Computed values

r²SCAN+rVV10 run on polar Pca2₁ phase of HfO2 with 12.5 cat.% La and compensating vacancies on 3.12% of O sites, (111) film at 0% biaxial strain, one quasi-random Hf28La4O62 cell, single domain, axis 1 the long one and 3 along the polarization as counted from fluorite (remark: not checked against measurements) finished: piezoelectric constant d33,f of a clamped film (along its normal) = -0.79 pm/V
LDA run on polar Pca2₁ phase of ZrO2 with 3.12 cat.% Sr and compensating vacancies on 1.56% of O sites, (001) film at -3% biaxial strain, one quasi-random Zr31SrO63 cell, single domain, axis 1 the long one and 3 along the polarization as counted from fluorite (remark: not checked against measurements; functionals disagree widely) finished: piezoelectric constant d33,f of a clamped film (along its normal) = -2.65 pm/V
r²SCAN+rVV10 run on polar Pca2₁ phase of Hf0.5Zr0.5O2 with 3.12 cat.% Sr and compensating vacancies on 1.56% of O sites, (001) film at +3% biaxial strain, one quasi-random Zr16Hf15SrO63 cell, single domain, axis 1 the long one and 3 along the polarization as counted from fluorite (remark: not checked against measurements) finished: piezoelectric constant d33,f of a clamped film (along its normal) = -8.98 pm/V
r²SCAN run on boron-doped wurtzite Al0.67Sc0.33N (8.33% of cation sites), (0001) film at -2% biaxial strain, one quasi-random Al28Sc16B4N48 cell, single domain (remark: the same calculation in r2SCAN+rVV10 missed its lab check) finished: piezoelectric constant d33,f of a clamped film (along its normal) = 6.88 pm/V
r²SCAN run on wurtzite AlN with Zn on 16.7% of the cation sites and Zr on 16.7% of the cation sites, (0001) film at +2% biaxial strain, one quasi-random Al32Zn8Zr8N48 cell, single domain (remark: the same calculation in r2SCAN+rVV10 missed its lab check) finished: piezoelectric constant d33,f of a clamped film (along its normal) = 11.49 pm/V
r²SCAN+rVV10 run on Ce-doped polar orthorhombic HfO2 (Pca2₁) with Ce on 6.25% of cation sites, (111) film at +3% biaxial strain, one quasi-random Hf30Ce2O64 cell, single domain, axis 1 the long one and 3 along the polarization as counted from fluorite (remark: not checked against measurements; functionals disagree widely) finished: piezoelectric constant d33,f of a clamped film (along its normal) = -0.75 pm/V
r²SCAN+rVV10 run on La,Nb-codoped polar orthorhombic ZrO2 (Pca2₁) with 6.25% La and 6.25% Nb on the cation sites, (001) film at -2% biaxial strain, one quasi-random Zr28La2Nb2O64 cell, single domain, axis 1 the long one and 3 along the polarization as counted from fluorite (remark: not checked against measurements) finished: piezoelectric constant d33,f of a clamped film (along its normal) = -3.63 pm/V
LDA run on polar orthorhombic (Pca21) ZrO2, (001) film at 0% biaxial strain, single domain, axis 1 the long one and 3 along the polarization as counted from fluorite (remark: not checked against measurements) finished: piezoelectric constant d33,f of a clamped film (along its normal) = -4.77 pm/V
LDA run on polar orthorhombic (Pca21) HfO2 with Ba on 3.12% of the cation sites and compensating vacancies on 1.56% of the O sites, (111) film at +1% biaxial strain, one quasi-random Hf31BaO63 cell, single domain, axis 1 the long one and 3 along the polarization as counted from fluorite (remark: not checked against measurements) finished: piezoelectric constant d33,f of a clamped film (along its normal) = -1.46 pm/V
r²SCAN run on polar Pca2₁ phase of HfO2 with 3.12 cat.% Mg and compensating vacancies on 1.56% of O sites, (111) film at 0% biaxial strain, one quasi-random Hf31MgO63 cell, single domain, axis 1 the long one and 3 along the polarization as counted from fluorite (remark: not checked against measurements) finished: piezoelectric constant d33,f of a clamped film (along its normal) = -1.89 pm/V
r²SCAN+rVV10 run on polar Pca2₁ phase of HfO2 with 3.12 cat.% Be and compensating vacancies on 1.56% of O sites, (111) film at 0% biaxial strain, one quasi-random Hf31BeO63 cell, single domain, axis 1 the long one and 3 along the polarization as counted from fluorite (remark: not checked against measurements) finished: piezoelectric constant d33,f of a clamped film (along its normal) = -1.65 pm/V
LDA run on w-Al0.75Sc0.25N with 6.25% O on the anion sublattice and 2.08% compensating vacancies on the cation sublattice, (0001) film at 0% biaxial strain, one quasi-random Al35Sc12N45O3 cell, single domain (remark: the same calculation in r2SCAN+rVV10 missed its lab check) finished: piezoelectric constant d33,f of a clamped film (along its normal) = 9.66 pm/V